Simulation summary

Sc₂TeO₆ (scandium tellurate) (P-31m) by r2SCAN => formation energy from the elements -2.56 eV atom⁻¹